First-principles data

At the MVS level, rhombohedral ordered Ga0.375Al0.625P0.125As0.875 (space group R3m, rhombohedral) (at p = 1.5 GPa) shows a calculated smallest direct gap of 2.550 eV. According to PET-MAD-S 1.6 (machine-learned potential), MgHg4Zn3Te8 (space group P3m1) has an elastic constant C44 of 11.49 GPa, a Poisson's ratio (Hill average) of 0.343, a longitudinal speed of sound in a polycrystal of 3.047 km/s, a transverse speed of sound in a polycrystal of 1.490 km/s and an elastic Debye temperature of 156.0 K. At the DD-r2SCANH level, monoclinic tetraphosphorus nonasulfide (space group P21/c, monoclinic) (-2% uniaxial deformation along [100]) shows a calculated smallest direct gap of 4.139 eV. According to GGA-PBEsol, rhombohedral Sc3VRu4 (space group R-3m, rhombohedral) has a volume of 15.1 Å³ per atom. At the SevenNet-0 (machine-learned potential) level, hexagonal Co3Ru (space group P-6m2, hexagonal) shows a formation energy of 0.11 eV per atom. According to HSE, hexagonal HfScAl (space group P63/mmc, hexagonal) has a calculated band gap of 0.00 eV. At the PBEsol+DMFT level, hexagonal HfMoSi (space group P-62m, hexagonal) shows a largest lasting moment of a d shell in the paramagnet of 0.254 μB, a largest instantaneous moment of a d shell of 1.756 μB and a mass enhancement of the quasiparticles of 1.134. According to GGA-PBEsol, tetragonal gadolinium vanadate (space group I41/amd, tetragonal) (remark: doubtful) has a hole mass (harmonic mean over directions) of 5.370 m_e. According to HSE12s, beta-lead dioxide (+0.5% isotropic strain within the (110) plane) (remark: doubtful: the gap is so narrow that the bands may be crossed or inverted) has a calculated smallest direct gap of 0.350 eV. At the r²SCAN level, CdZnO2 (space group P3m1) (+1% uniaxial strain along [1-100], other dimensions held) shows an energy relative to the unstrained cell of 0.583 meV/atom and a uniaxial stress, positive in tension of 1.444 GPa. According to r2SCAN+rVV10, Fe2Ir4GaAl (space group P4/mmm) has a longitudinal speed of sound in a polycrystal of 5.035 km/s, a transverse speed of sound in a polycrystal of 2.488 km/s and an elastic Debye temperature of 349.4 K. According to N12, trigonal YGeTaO6 (space group P312, trigonal) (-3% isotropic strain within the (0001) plane) has a hole mass (harmonic mean over directions) of 2.129 m_e, a median energy of the optical transitions of 9.088 eV, an energy relative to the unstrained cell of 25.39 meV/atom and a mean in-plane stress, positive in tension of -11.23 GPa. According to HSE06+D3, orthorhombic antimony trisulfide has a calculated band gap of 1.86 eV. As measured, it has a band gap of 1.7 eV (orthorhombic, 300 K). According to r2SCAN+D3(BJ), rhombohedral ZrTeFI (space group R3m, rhombohedral) has a calculated smallest direct gap of 0.970 eV. At the GGA-PBEsol level, BaLa2Ir (space group R-3m) shows an elastic Debye temperature of 121.9 K. At the r2SCAN+SOC level, monoclinic CaAgZnSi2 (space group C2, monoclinic) shows a density of states within about 0.4 eV of the Fermi level of 0.197 states/eV per atom and an energy relative to the I-4m2 order of -2.115 meV/atom.